Calculated properties

Task: estimate the revTPSS result for tetragonal Cs2CuAsBr6 [No. 123] (remark: doubtful: it includes the strain energy of another functional's geometry).
Answer: E_form -1.0 eV per atom

Task: estimate the SevenNet-l3i5 (machine-learned potential) result for a nanosheet of ordered InTe0.5Se0.5 (uniaxial strain of -2% in the sheet plane, transverse to the shortest primitive vector).
Answer: lowest zone-centre optic mode frequency (negative when imaginary) 26.61 1/cm